Simulation summary

When hexagonal Mg3BN3 [No. 176] is calculated with r²SCAN shifted to the HSE06 gap, the refractive index at 589 nm (across c) is 2.29 and the refractive index at 589 nm (along c) is 2.04. We ran r²SCAN+rVV10 on C8H6AgN3 [P21/c] and found that its shear modulus is 8.2 GPa, its Young's modulus is 21.7 GPa, its Poisson ratio is 0.32, its density is 2.33 g/cm³, its hydrostatic bulk modulus is 15.3 GPa and its universal anisotropy index is 16. When WPd2Pt3 [P2/m] is calculated with r2SCAN, the mean interband ε2 from 800 to 2500 nm is 63. We ran r2SCAN on hexagonal ReB2 [No. 194] and found that its colour CIELAB (L*) is 72, its colour CIELAB (a*) is -4, its colour CIELAB (b*) is -5 and its colour CIELAB (C*) is 6.